{"compound": "VBiO5", "space_group": "C2/c", "method": "vdW-DF", "volume per atom [Å³/atom]": 16.8}
{"compound": "NbIrNiAl", "space_group": "#216", "method": "HSE06", "volume per atom [Å³/atom]": 14.2}